Within harmonic transition-state theory on optB88-vdW//rev-vdW-DF2, the dissociation of adsorbed HCHO into HCO* and H* on Ru(0001) bearing 2.9 trimethylenemethane per nm² (1.02 nm² cell, tmm: trimethylenemethane) (remark: the same calculation in rev-vdW-DF2 missed its lab check on clean surfaces' barriers; an adsorbed state may be short-lived) is found to have a log10 of the reverse rate constant in s⁻¹ at 300 °C, per site at unit coverages of 9.3.